Computed values

InAl3As4 in P-43m, Fe on In's site, an ordered alloy by r2SCAN with HSE06 band edges (remark: this method missed its lab check on levels) => ZPL (h⁺ capture at q = -1) 1.11 eV, lattice reorganization energy λ (h⁺ capture, initial q = -1) 0.08 eV, emission linewidth at 300 K for hole capture by the -1 charge state 0.16 eV
3R-MoS2 in R3m, Pd on Mo's site by DD-RSH-CAM (remark: a lower state may be missing) => zero-phonon line (ZPL) for electron capture at q = 0 0.79 eV, E_rel (e⁻ capture at q = 0) 0.02 eV, PL band maximum ħω_max for radiative capture of a CBM electron in charge state 0 0.77 eV, emission FWHM at 300 K for electron capture in charge state 0 0.08 eV
GaAl3P4 in P-43m, Na on Ga's site, an ordered alloy by DD-RSH-CAM => zero-phonon line (ZPL) for electron capture at q = -1 1.37 eV, E_rel (e⁻ capture at q = -1) 0.34 eV, mean phonon energy of the q → q − 1 electron-capture transition with q = -1 37 meV, lower bound on the Huang–Rhys factor S for electron capture in charge state -1 9.2, classical energy barrier to non-radiative electron capture by the defect in charge state -1 0.79 eV, PL band maximum ħω_max for radiative capture of a CBM electron in charge state -1 1.03 eV
MgZn7Se8 in F-43m, Hf_Zn defect, chemically ordered alloy, 4b site, 4 Se neighbors, mean bond length 2.47 Å by HSE (remark: a lower state may be missing) => ZPL (h⁺ capture at q = +1) 1.71 eV, lattice reorganization energy λ (h⁺ capture, initial q = +1) 0.29 eV, average phonon energy ⟨ħω⟩ for hole trapping at a defect of charge +1 25 meV, lower bound on the Huang–Rhys factor S for hole capture in charge state +1 11.5, classical nonradiative hole-trapping barrier (defect charge +1 before capture) 1.77 eV, luminescence band maximum for radiative capture of a hole by the defect with charge +1 1.42 eV
luzonite Ga3AlAs4 in P-43m, Rh on Ga's site, an ordered alloy by DD-RSH-CAM => zero-phonon line (ZPL) for electron capture at q = 0 1.20 eV
alpha-Ga2O3 in R-3c, Sr_Ga defect by r2SCAN with HSE06 band edges + a polaron self-interaction correction (remark: this method missed its lab check on levels) => zero-phonon line (ZPL) for electron capture at q = 0 3.10 eV, E_rel (e⁻ capture at q = 0) 1.28 eV, mean phonon energy of the q → q − 1 electron-capture transition with q = 0 70 meV, lower bound on the Huang–Rhys factor S for electron capture in charge state 0 18.4, classical energy barrier to non-radiative electron capture by the defect in charge state 0 0.64 eV, emission FWHM at 300 K for electron capture in charge state 0 0.75 eV
zinc-blende AlAs, Re_Al defect by r2SCAN with HSE06 band edges => zero-phonon line (ZPL) for electron capture at q = +1 1.25 eV, E_rel (e⁻ capture at q = +1) 0.14 eV, mean phonon energy of the q → q − 1 electron-capture transition with q = +1 39 meV, lower bound on the Huang–Rhys factor S for electron capture in charge state +1 3.5, classical energy barrier to non-radiative electron capture by the defect in charge state +1 2.26 eV, emission FWHM at 300 K for electron capture in charge state +1 0.21 eV
MgZnO2 in Pmc21, Cu_Mg defect, atomically ordered alloy by HSE (remark: this method missed its lab check on levels) => zero-phonon line (ZPL) for electron capture at q = +1 3.19 eV, E_rel (e⁻ capture at q = +1) 0.89 eV, mean phonon energy of the q → q − 1 electron-capture transition with q = +1 69 meV, lower bound on the Huang–Rhys factor S for electron capture in charge state +1 12.9, classical energy barrier to non-radiative electron capture by the defect in charge state +1 1.48 eV, PL band maximum ħω_max for radiative capture of a CBM electron in charge state +1 2.30 eV